Computed values

Crystal; Space group; System; Theory; Remark; Result
antiparallel bilayer of Bi2Se3 on InSe sliding from AbbA BaCbA to AbbA CbAcB stacking; -; atomic planes listed from the bottom, A/B/C for anions, layers strained to share one in-plane unit cell; HSE06-D3(BJ) on r2SCAN+rVV10 geometries; "not checked against measurements; rough at this method's coarser settings"; "change in electrostatic potential difference across the slab (vacuum above minus vacuum below) -12.4 mV; switchable 2D sheet polarization (half the size of the change in dipole per area normal to the plane) 0.055 pC/m"
amorphous InGaO_x (In/Ga = 3/1); -; 54 In atoms, pristine structure from quench run 3; r²SCAN; "not checked against measurements; a learned potential made the glass"; "mean initial-state In 1s BE shift of the 20 atoms with 5 O nearest neighbors (vs. the overall In mean) 0.08 eV; mean initial-state In 1s BE shift of the 33 atoms with 6 O nearest neighbors (vs. the overall In mean) -0.05 eV"
the second transition state in the aqueous cleavage of the Si-Si bond of Si(SiH3)(NH2)(OH)-SiH3 (a cluster model of silicon with nitrogen) by water; -; "3 further explicit waters, in pure water, associative path; at this point: Si-Si breaks and H transfer"; ωB97M-V/SMD//B3LYP-D4; -; "Wiberg index of the scissile Si–Si bond to the leaving group 0.16; partial charge on the central Si from IAO population analysis 1.41 e; partial charge on the leaving silicon from intrinsic atomic orbital analysis -0.26 e"
amorphous InZnO_x (In/Zn = 5/1); -; "Zn atom (bonded to 4 O; 3.54 Å from the defect) at interstitial H (charge +1; as a hydroxyl; nearest metals Zn at 2.6 Å, In at 2.7 Å, Zn at 2.8 Å, In at 2.9 Å and In at 3.2 Å)"; LAK on r2SCAN geometries; "such values missed their lab check; a learned potential made the glass; the sign means little, as η is near 1"; nuclear quadrupole coupling constant C_Q of ⁶⁷Zn 10.3 MHz
hydroxylated monoclinic ZrO2(-111), with 4.5 bridging OH per nm²; -; "reaction C6H6N* + H2O → aniline + OH* at a full inhibitor layer of aniline (bound by aniline + OH* → C6H6N* + H2O; 2.3 per nm²), 1.33 nm² cell, gas at 10 Pa"; transition-state theory on rev-vdW-DF2//r2SCAN+rVV10; r2SCAN+rVV10 missed its lab check on layers' densities and losses; "log₁₀ of the net reaction rate per surface site (s⁻¹) at 150 °C, side reactions ignored 3.2; log₁₀ of the net reaction rate per surface site (s⁻¹) at 250 °C, side reactions ignored 4.5; log₁₀ of the net reaction rate per surface site (s⁻¹) at 350 °C, side reactions ignored 4.3; log₁₀ of the net reaction rate per surface site (s⁻¹) at 450 °C, side reactions ignored 3.9"
TiBe; Pm-3m; -; r2SCAN + Boltzmann transport with electron-phonon scattering; this method missed its lab check on Hall coefficients for a constant mean free path; "ordinary Hall coefficient R_0 in the weak-field limit at 295 K (negative for electron-like carriers) 12.8 ×10⁻¹⁰ m³/C; 295 K carrier Hall mobility (phonon scattering only) 58 cm²/Vs"
a-InGaZnO4 (low density, 5.53 g/cc); -; O atom (bonded to 2 Ga and 1 Zn at 1.82 to 1.94 Å), pristine structure from quench run 8; r²SCAN; "such values missed their lab check; a learned potential made the glass"; "¹⁷O C_Q 5.21 MHz; quadrupolar asymmetry 0.75"
zinc-blende SiGe; F-43m; Hg on Si's site, an ordered alloy, net spin 2 μB at charge 0 and 1 μB at charge -1; HSE; "the spin is unsure; the carrier changes its orbital on the way; such barriers missed their lab check, and real ones can be far lower"; Marcus barrier height for electron trapping at the defect with charge 0 1.11 eV
substrate-free cubic CeO2 film (Fm-3m fluorite phase, (100) orientation, 6 cation layers); -; H2O coverage of 1 per 29 Å² on each side; r2SCAN+rVV10; not checked against measurements; "mean interplanar spacing of cation planes 1 and 2 over both film surfaces, indexed from each surface inwards 2.702 angstrom; mean interplanar spacing of cation planes 2 and 3 over both film surfaces, indexed from each surface inwards 2.717 angstrom; mean interplanar spacing of cation planes 3 and 4 over both film surfaces, indexed from each surface inwards 2.714 angstrom"
reaction GeHF3(g) + e⁻ → GeF3⁺(g) + H⁻(g) + e⁻; -; -; CCSD(T)//ωB97X-D3(BJ); not checked against measurements; thermodynamic threshold (T = 0 K) 13.03 eV
neutral Cl loss channel in DEA to gaseous AlCl2(OH2) leaving AlCl(OH2)⁻ as a loosely bound complex; -; -; B2GP-PLYP-D3(BJ)//ωB97X-D3(BJ); not checked against measurements; thermodynamic threshold (T = 0 K) 3.30 eV
the gas-phase dissociative ionization e⁻ + SiH3(hfac) → SiH3 + hfac⁺ (rearranged) + 2 e⁻; -; hfac: hexafluoroacetylacetonato; PBE0-D3(BJ)//ωB97X-D3(BJ); not checked against measurements; thermodynamic threshold (T = 0 K) 13.99 eV
K + Y system (two neutral atoms in free space); -; lowest-energy electronic solution found, vs. two non-interacting atoms; scalar-relativistic ωB97M-V; not checked against measurements; "energy relative to the separated atoms at R = 0.25 Å 8047.4 eV; energy relative to the separated atoms at R = 0.3 Å 5286.9 eV; energy relative to the separated atoms at R = 0.35 Å 3688.1 eV; energy relative to the separated atoms at R = 0.4 Å 2599.8 eV; energy relative to the separated atoms at R = 0.45 Å 1844.5 eV; energy relative to the separated atoms at R = 0.5 Å 1349.9 eV"
O vacancy in a sandwich of monoclinic HfO2(010) between Mo(110) electrodes; -; site coordinated to 2 Hf and 1 Mo, 2.2 Å from the electrode's surface plane at interface 2, 9.4×10¹³ cm⁻²; LAK; "one site in one model; not checked against measurements"; "ΔE_f at the gate-electrode Fermi level, O2 molecules as reference 4.38 eV; reaction energy for O scavenging from this site by the electrode, interstitial incorporation in its interior (negative = exothermic) 3.77 eV; interface segregation energy of O from this site, nearer interface (negative if favourable) -0.56 eV"
AlAs; -; oxygen on the arsenic site, energetically preferred configuration in each charge state; DD-r2SCAN; not checked against measurements; "lowest principal elastic dipole moment at charge 0 (positive sign: defect expands the lattice) -15.3 eV; median of the three elastic dipole tensor eigenvalues for the defect with charge 0 (positive when the crystal tends to expand) -15.3 eV; largest eigenvalue of the defect force-dipole tensor at charge 0 (positive when the defect expands the lattice) -1.2 eV"
polar orthorhombic (Pca21) HfO2; -; (011) film at -1% biaxial strain, uniform polarization reversal with the polar and spacer layers swapping roles; HSE06 on r2SCAN+rVV10 geometries; not checked against measurements; energy barrier to polarisation reversal, ΔE_b 75.0 meV per formula unit
gas-phase dissociation tBuSH → StBu + H; -; parent molecule: tert-butanethiol; r2SCAN-D4//ωB97X-D3(BJ); not checked against measurements; 0 K bond dissociation energy 3.61 eV
Nb(110) + 0.8 Br nm⁻² (terrace); -; etch step *NbBr3 + *Br → NbBr4(g) (the Nb is an adatom, and takes Br from the terrace), 1.23 nm² slab cell; rev-vdW-DF2//r2SCAN+rVV10; "not checked against measurements; the saddle may be that of another motion"; "activation energy 0.47 eV; E_TS − E_products(ads) 0.20 eV"
the reaction CC(C)O* → CCO* + C* on Mo(110); -; -; harmonic transition-state theory on optB88-vdW//rev-vdW-DF2; the same calculation in rev-vdW-DF2 missed its lab check on barriers; "log10 of the rate constant of the forward reaction in s⁻¹ at 200 °C 6.8; log10 of the rate constant of the forward reaction in s⁻¹ at 300 °C 8.1; log10 of the rate constant of the forward reaction in s⁻¹ at 400 °C 9.0; log10 of the reverse rate constant in s⁻¹ at 300 °C, per site at unit coverages 1.3"
amorphous GaZnO_x (Ga/Zn = 5/1); -; "O atom (bonded to 4 Ga; 3.26 Å from the defect) at interstitial H (charge +1; as a hydroxyl; nearest metals Ga at 2.5 Å, Ga at 2.5 Å, Zn at 2.5 Å, Zn at 2.5 Å and Ga at 2.6 Å)"; LAK on r2SCAN geometries; "such values missed their lab check; a learned potential made the glass; includes a lasting rearrangement of the glass"; ¹⁷O C_Q -2.12 MHz
individual W adatom on Ru(0001) in the presence of 0.25 ML of coadsorbed C; -; -; RPBE; "not checked against measurements; the adatom is metastable, as it's lower once it enters or rearranges the surface; it may sink or react before it hops; the added element's arrangement is assumed"; E_d (hopping, easiest direction) 1.055 eV
step from cyclo[CCHCHCHCHCH]* and O* (initial state) to cyclo[CCCHCHCHCH]* and OH* (final state) on the Rh(211) facet; -; -; harmonic transition-state theory on r2SCAN+rVV10//rev-vdW-DF2; "the same calculation in rev-vdW-DF2 missed its lab check on barriers; the slab's lower magnetic state isn't used"; "common logarithm of the rate constant of the forward reaction in s⁻¹ per site, at 200 °C and unit coverages -0.9; common logarithm of the rate constant of the forward reaction in s⁻¹ per site, at 300 °C and unit coverages 1.5; common logarithm of the rate constant of the forward reaction in s⁻¹ per site, at 400 °C and unit coverages 3.3; log10 of the reverse rate constant in s⁻¹ at 300 °C, per site at unit coverages 2.1"
a single Mo adatom on Cu(100); -; -; RPBE; the same calculation in r2SCAN+rVV10 missed its lab check on barriers; "E_d (hopping, easiest direction) 0.447 eV; surface exchange barrier 0.703 eV"
bimolecular gas-phase insertion step SiH2 + SnCl4 → Sn(SiH2Cl)Cl3; -; -; ωB97X-D3(BJ); -; "reaction entropy ΔS_r (298 K, 1 bar) -134.3 J/(mol K); reaction zero-point energy change ΔE_ZPE 16.5 kJ/mol"